Simulation summary

Formula & Symmetry & lab value & Theory & Result \\
\hline
Al$_{2}$O$_{3}$ & P2$_{1}$/m, no. 11 & Al2O3 (R-3c): electronic permittivity 3.1 (single crystal, 300 K); Al2O3 (corundum, R-3c): size of the birefringence 0.008 (single crystal, visible); Al2O3 (phase not stated): refractive index 1.76 (at 760 nm) & r²SCAN shifted to the HSE06 gap & n$_{∞}$ 1.64; ε$_{inf}$ 2.70; index of refraction n for 589 nm light 1.66; Δn (long-wavelength limit) 0.023; Δn(589 nm) 0.023; Abbe's number 73 \\
Ba$_{8}$As$_{5}$F & I$\bar{4}$, no. 82 & - & r²SCAN+rVV10 shifted to the HSE06 gap & n$_{∞}$ 2.84; ε$_{inf}$ 8.09; index of refraction n for 589 nm light 3.61; Δn (long-wavelength limit) 0.137; Δn(589 nm) 0.019; direct-transition absorption onset at α = 1 × 10⁴ cm⁻¹ 1.58 eV \\
Th$_{3}$AmO$_{8}$ & R$\bar{3}$m, no. 166 & - & r²SCAN shifted to the HSE06 gap & n$_{∞}$ 2.09; ε$_{inf}$ 4.38; index of refraction n for 589 nm light 2.14; Δn (long-wavelength limit) 0.030; Δn(589 nm) 0.029; direct-transition absorption onset at α = 1 × 10⁴ cm⁻¹ 2.68 eV \\
LiTl$_{3}$F$_{6}$ & Fm$\bar{3}$m, no. 225 & - & r²SCAN shifted to the HSE06 gap & n$_{∞}$ 1.82; ε$_{inf}$ 3.29; index of refraction n for 589 nm light 1.86; Abbe's number 27; direct-transition absorption onset at α = 1 × 10⁴ cm⁻¹ 4.31 eV; calculated E$_{onset}$ − E$_{g}$ 0.01 eV \\
ZnIn$_{3}$AsSe$_{4}$ & P1, no. 1 & - & r²SCAN+rVV10 shifted to the HSE06 gap & n$_{∞}$ 2.73; ε$_{inf}$ 7.46; index of refraction n for 589 nm light 3.07; Δn (long-wavelength limit) 0.044; Δn(589 nm) 0.059; direct-transition absorption onset at α = 1 × 10⁴ cm⁻¹ 1.74 eV \\
CsNCl & P2$_{1}$/c, no. 14 & - & r²SCAN+rVV10 shifted to the HSE06 gap & n$_{∞}$ 1.48; ε$_{inf}$ 2.18; index of refraction n for 589 nm light 1.49; Δn (long-wavelength limit) 0.045; Δn(589 nm) 0.046; Abbe's number 53 \\
N-wollastonite (YSiO$_{2}$N) & C2/c, no. 15 & - & r²SCAN shifted to the HSE06 gap & n$_{∞}$ 1.85; ε$_{inf}$ 3.44; index of refraction n for 589 nm light 1.88; Δn (long-wavelength limit) 0.079; Δn(589 nm) 0.085; Abbe's number 49 \\
NaAcI4 & C2/m & - & r²SCAN+rVV10 shifted to the HSE06 gap & n$_{∞}$ 1.94; ε$_{inf}$ 3.77; index of refraction n for 589 nm light 2.01; Δn (long-wavelength limit) 0.056; Δn(589 nm) 0.066; Abbe's number 21 \\
Li$_{2}$SbAsS$_{4}$ & Imma, no. 74 & - & r²SCAN shifted to the HSE06 gap & n$_{∞}$ 3.38; ε$_{inf}$ 11.4; index of refraction n for 589 nm light 4.29; Δn (long-wavelength limit) 0.091; Δn(589 nm) 0.104; direct-transition absorption onset at α = 1 × 10⁴ cm⁻¹ 2.06 eV \\
CaSn$_{3}$Cl$_{8}$ & R$\bar{3}$m, no. 166 & - & r²SCAN+rVV10 shifted to the HSE06 gap & n$_{∞}$ 2.04; ε$_{inf}$ 4.15; index of refraction n for 589 nm light 2.12; Δn (long-wavelength limit) 0.116; Δn(589 nm) 0.122; Abbe's number 18 \\
Ca$_{3}$Al$_{3}$N$_{5}$ & P$\bar{1}$, no. 2 & - & r²SCAN shifted to the HSE06 gap & n$_{∞}$ 2.13; ε$_{inf}$ 4.55; index of refraction n for 589 nm light 2.20; Δn (long-wavelength limit) 0.033; Δn(589 nm) 0.041; Abbe's number 22 \\
Na3Sc3RhO8 & R-3m & - & r²SCAN shifted to the HSE06 gap & n$_{∞}$ 2.00; ε$_{inf}$ 3.98; index of refraction n for 589 nm light 1.91; Δn (long-wavelength limit) 0.257; Δn(589 nm) 0.350; direct-transition absorption onset at α = 1 × 10⁴ cm⁻¹ 1.87 eV \\
KHgF & P4/nmm, no. 129 & - & r²SCAN+rVV10 shifted to the HSE06 gap & n$_{∞}$ 2.53; ε$_{inf}$ 6.39; index of refraction n for 589 nm light 3.09; Δn (long-wavelength limit) 0.592; Δn(589 nm) 1.176; direct-transition absorption onset at α = 1 × 10⁴ cm⁻¹ 1.84 eV \\
Cs3NbF7 & Cm & - & r²SCAN shifted to the HSE06 gap & n$_{∞}$ 1.50; ε$_{inf}$ 2.25; index of refraction n for 589 nm light 1.51; Δn (long-wavelength limit) 0.008; Δn(589 nm) 0.011; direct-transition absorption onset at α = 1 × 10⁴ cm⁻¹ 7.40 eV \\
WF$_{5}$ & C2/c, no. 15 & - & r²SCAN+U+rVV10 shifted to the HSE06 gap & n$_{∞}$ 1.68; ε$_{inf}$ 2.82; index of refraction n for 589 nm light 1.71; Δn (long-wavelength limit) 0.106; Δn(589 nm) 0.121; direct-transition absorption onset at α = 1 × 10⁴ cm⁻¹ 2.64 eV \\
Ba$_{2}$BiScS$_{5}$ & Cmc2$_{1}$, no. 36 & - & r²SCAN+rVV10 shifted to the HSE06 gap & n$_{∞}$ 2.64; ε$_{inf}$ 6.95; index of refraction n for 589 nm light 2.95; Δn (long-wavelength limit) 0.092; Δn(589 nm) 0.102; direct-transition absorption onset at α = 1 × 10⁴ cm⁻¹ 2.01 eV \\
Cs$_{2}$Cu(SeO$_{3}$)$_{2}$ & C2/m, no. 12 & - & r²SCAN shifted to the HSE06 gap & n$_{∞}$ 1.74; ε$_{inf}$ 3.02; index of refraction n for 589 nm light 1.79; Δn (long-wavelength limit) 0.164; Δn(589 nm) 0.201; Abbe's number 15 \\
In3WO7 & P1 & - & r²SCAN+U shifted to the HSE06 gap & n$_{∞}$ 2.30; ε$_{inf}$ 5.28; index of refraction n for 589 nm light 2.42; Δn (long-wavelength limit) 0.083; Δn(589 nm) 0.152; direct-transition absorption onset at α = 1 × 10⁴ cm⁻¹ 1.48 eV \\
CaPu(BO$_{3}$)$_{2}$ & R$\bar{3}$, no. 148 & - & r²SCAN shifted to the HSE06 gap & n$_{∞}$ 1.82; ε$_{inf}$ 3.30; index of refraction n for 589 nm light 1.85; Δn (long-wavelength limit) 0.068; Δn(589 nm) 0.078; Abbe's number 31 \\
RbK2InBr4 & P2/m & - & r²SCAN+rVV10 shifted to the HSE06 gap & n$_{∞}$ 1.79; ε$_{inf}$ 3.19; index of refraction n for 589 nm light 1.84; Δn (long-wavelength limit) 0.009; Δn(589 nm) 0.010; Abbe's number 19 \\
AlV$_{3}$O$_{6}$ & C2, no. 5 & - & r²SCAN+U shifted to the HSE06 gap & n$_{∞}$ 2.23; ε$_{inf}$ 4.96; index of refraction n for 589 nm light 2.17; Δn (long-wavelength limit) 0.150; Δn(589 nm) 0.621; direct-transition absorption onset at α = 1 × 10⁴ cm⁻¹ 1.89 eV \\
CaNiH$_{3}$BP$_{2}$O$_{10}$ & C2/c, no. 15 & - & r²SCAN+U shifted to the HSE06 gap & n$_{∞}$ 1.64; ε$_{inf}$ 2.69; index of refraction n for 589 nm light 1.65; Δn (long-wavelength limit) 0.043; Δn(589 nm) 0.044; Abbe's number 77 \\
triclinic C16H15CdClN2O2S & P-1 & - & r²SCAN+rVV10 shifted to the HSE06 gap & n$_{∞}$ 1.89; ε$_{inf}$ 3.56; index of refraction n for 589 nm light 2.03; Δn (long-wavelength limit) 0.580; Δn(589 nm) 0.790; direct-transition absorption onset at α = 1 × 10⁴ cm⁻¹ 2.69 eV \\
KBiHgF$_{6}$ & P$\bar{3}$1c, no. 163 & - & r²SCAN shifted to the HSE06 gap & n$_{∞}$ 1.59; ε$_{inf}$ 2.52; index of refraction n for 589 nm light 1.61; Δn (long-wavelength limit) 0.077; Δn(589 nm) 0.085; Abbe's number 34 \\